With r2SCAN meta-GGA, we obtain for Co at the (11-24)[1-100] symmetric tilt grain boundary in hcp Ru (one solute atom per 0.65 nm²) (remark: not checked against measurements; the host has moments that may be an artifact) a free-surface segregation energy from a substitutional site in bulk Ru (negative if bound) (solute at its most stable site on either fracture surface) of -0.98 eV.